Computed values

Compound & Symmetry & Theory & Result \\
\hline
Hf7ZrO16 & P-1 & DFT-r2SCAN & mean Bader charge on hafnium atoms 2.73 e; mean Bader charge on zirconium atoms 2.69 e; mean Bader charge on oxygen atoms -1.36 e \\
Au2InSn & Pm & DFT-r2SCAN & mean Bader charge on gold atoms -0.74 e; mean Bader charge on indium atoms 0.75 e; mean Bader charge on tin atoms 0.73 e \\
Cu2O(AsO4) & Pc & DFT-r2SCAN & elastic stiffness C46 2.1 GPa \\
Sr2LaMg2In2 & R-3m & DFT-r2SCAN & interband ε2 at 3 eV 6.8; interband ε2 at 5 eV 4.3 \\
PdSi3P2 & P1 & DFT-r2SCAN & bulk modulus B0 116 GPa \\
Cs2SnIBr3 & I4mm & r2SCAN+rVV10 shifted to the HSE06 gap & calculated onset energy in excess of the band gap Eg 0.00 eV; threshold energy for direct absorption of 10 per micrometer 2.37 eV; linear absorption coefficient (direct transitions, 589 nm) 9.3 per μm; ideal solar conversion efficiency of a 0.5 micron thick PV cell without phonon-assisted absorption 31.6 % \\
CaAg4In & F-43m & DFT-r2SCAN & lightness (L*) 89; color coordinate a* -3; CIELAB b* 6; CIELAB chroma C* 7 \\
Ba2RhIr3Sn4 & P-4m2 & DFT-r2SCAN & ε1 at 633 nm -1.9; Im(ε) at 633 nm 16 \\
LaScIn2 & P4/mmm & DFT-r2SCAN & intensity reflection coefficient at 450 nm 56 %; intensity reflection coefficient at 550 nm 61 %; intensity reflection coefficient at 633 nm 59 %; intensity reflection coefficient at 650 nm 58 % \\
Ni9PdPt2 & P4/mmm & DFT-r2SCAN & Js 0.69 T; DOS spin polarization at EF -77 % \\
Cs2CrIF6 & I4/mmm & r2SCAN+U shifted to the HSE06 gap & long-wavelength refractive index 1.59; high-frequency dielectric constant ε∞ 2.51; RI at 589 nm 1.60; birefringence Δn at long wavelengths 0.087; birefringence at a wavelength of 589 nm 0.092; Abbe coefficient 47 \\
Ti3MoGa & Cmcm & DFT-r2SCAN & shortest Ti–Mo distance 2.69 Å; shortest Ti–Ga distance 2.70 Å \\
Cs5IBr4 & I4/mmm & r2SCAN+rVV10 & valence-band hole effective mass within the ab plane 1.1 m_0 \\
TiTa5Ir2 & P-4m2 & DFT-r2SCAN & interband ε2 at 0.5 eV 72; interband ε2 at 0.75 eV 56; interband ε2 at 1 eV 51; interband ε2 at 1.25 eV 37; interband ε2 at 1.5 eV 39; interband ε2 at 2 eV 39 \\
Cs3ClF2 & P-3m1 & r2SCAN+SOC & valence-band spin-splitting energy 0.00 meV; valence-band spin-splitting constant 0.00 eV Å; spin splitting ΔCB 0.00 meV; conduction-band spin-splitting coefficient α 0.00 eV Å \\
Y3Pd2AgIn3 & P-62m & DFT-r2SCAN & interband ε2 at 3 eV 13; interband ε2 at 5 eV 6.1 \\